| Crystal | Case | Method | Remark | Result |
|---|---|---|---|---|
| Si0.5Ge0.5(100)-(2×1), with one H on each dimer atom | PCl3 adsorbed, 1.22 nm² cell | r2SCAN+rVV10 | not checked against measurements; one random arrangement of the alloy | molecular ΔE_ads (negative for binding) -0.33 eV |
| monoclinic HfO2 | substitutional Mg on the Hf site (MgHf), total magnetic moment 1 μB for q = +1 and 0 μB for q = 0 | DD-r2SCAN | the same atoms are lower as another defect | mass-weighted atomic displacement between the relaxed +1 and 0 charge states 2.91 amu^½ Å; max. atomic displacement, +1/0 0.20 Å |
| nitrogen incorporated in place of oxygen in a low-density amorphous InGaZnO4 network (mass density 4.75 g/cm³) | oxygen position formerly bound to one gallium (1.82 Å) and two indium atoms (2.07, 2.17 Å) | HSE06 (relaxed in HSE06) | a learned potential made the glass; not checked against measurements, and a related check on crystals missed; one site in one model | (0/+) charge transition level below the CBM 1.69 eV; (-/0) charge transition level below the CBM 0.45 eV; (-/+) charge transition level above the VBM 1.69 eV; (0/+) charge transition level above the VBM 1.08 eV; (-/0) charge transition level above the VBM 2.31 eV |
| OH-terminated amorphous SiO2 (4.1 OH nm⁻²) | reaction HCOOH → O2CH* + H* (by O-H scission, opening one of the surface's Si-O bonds), lateral cell area 1.45 nm², under 10 Pa of gas | transition-state theory on ωB97M-V//r2SCAN+rVV10 | r2SCAN+rVV10 missed its lab check on sticking probabilities; a lower path may exist; one patch of a glass that a learned potential made; the slab has a lower form; with estimated vibrations | lg(k/s⁻¹) for the reaction starting from the adsorbed state, 250 °C 0.3 |
| gas-phase dissociative electron attachment e⁻ + WPhF5 → WF5 + Ph⁻ | - | PBE0-D3(BJ)//ωB97X-D3(BJ) | not checked against measurements | thermochemical threshold at 0 K 1.55 eV |
| TiBr4 on Ru(0001) precovered with 0.25 ML O in hcp sites, (2×2) cell | intact molecule, surface coverage 0.99 nm^-2 | rev-vdW-DF2 | partly dissociated, with a bond stretched by over 18%; at best metastable, as a reacted form is lower in r2SCAN+rVV10; a bond of the surface opens | minimum Ti-O distance between adsorbate Ti and surface O 1.84 Å |
| alpha-Al2O3 (0001) after chlorination, with 5.1 singly coordinated Cl and 5.1 bridging OH per nm² | etch step *AlCl + *OH + HF(g) + HF(g) → *AlCl-F + HF(g) + H2O(g) (HF turning OH into H2O, with a second HF as the proton's relay), 1.37 nm² surface cell | r2SCAN+rVV10 | - | E_HOMO − E_vac of the slab (after the step, any gaseous product desorbed) -8.79 eV; vacuum-referenced energy of the slab's lowest unoccupied state after reaction and desorption of any volatile product -2.85 eV; Δμ_⊥ per cell (outward positive, post-step minus pre-step surface, any gas product gone) -0.04 e Å |
| organosilicate glass (SiCOH) with two methyl groups to three Si (modelled as Si27C18O45H54) | one NO molecule | r2SCAN on r2SCAN+rVV10 geometries | not checked against measurements; the glass is a bond-switching model; the search can miss sites where the gas takes an electron or reacts; in some cells a structure isn't fully relaxed | median over 5 cells of the minimum solution energy (relative to the free gas, negative if bound) -0.09 eV |
| gaseous SiBr2Cl2 | 10 Pa in 100 Pa of N2 | unimolecular rate theory on PBE0-D3(BJ) | the same calculation in ωB97M-V missed its lab check on main-group rates | log10 of an upper bound on the summed rates of all one-step unimolecular decomposition channels in s⁻¹ at 100 °C -34.1; log10 of an upper bound on the summed rates of all one-step unimolecular decomposition channels in s⁻¹ at 200 °C -23.7; log10 of an upper bound on the summed rates of all one-step unimolecular decomposition channels in s⁻¹ at 300 °C -17.1; log10 of an upper bound on the summed rates of all one-step unimolecular decomposition channels in s⁻¹ at 400 °C -12.5 |
| Al(CH3)3 adsorbed on Mo(110) precovered with 7.1 CH3 per nm² | 1.12 nm² cell | optB88-vdW//rev-vdW-DF2 | the same calculation in rev-vdW-DF2 missed its lab check on clean surfaces; an adsorbed state may be short-lived; it binds differently on the clean surface | change in adsorption energy relative to the clean surface (positive = weaker binding) 1.10 eV |
| (0001) graphite surface | one impact of a neutral 14 eV Ar atom, polar angle of incidence 60°, impact parameters of 1.38 Å and 1.31 Å with respect to two first-layer C atoms, surface temperature 0 K | r2SCAN molecular dynamics | one trajectory, not a mean | final E_k(remaining atoms) at t = 201 fs 2.08 eV; potential energy change at the end of the simulation (201 fs) 1.69 eV; energy lost to the surrounding solid (modeled as damping) by the end of the simulation at 201 fs 0.95 eV |
| aqueous equilibrium [PbCl3]⁻ + Cl⁻ + H2O ⇌ [PbCl4(H2O)]²⁻ | - | ωB97M-V/SMD//B3LYP-D4 with no outer waters | this method missed its lab check; the method's mean absolute error on like measurements is 8.1 log units | log₁₀ K_bind (25 °C) -4.5; standard molar Gibbs energy of reaction at 25 °C 25.6 kJ mol⁻¹ |